First-principles data

Q: What does HSE06 give for HgNiCe (P-62m, no. 189)?
A: The volume is 20.0 Å³ per atom.

Task: estimate the r2SCAN result for Ga3LiAs2Se2 (P-4m2, no. 115).
Answer: volume 23.0 Å³ per atom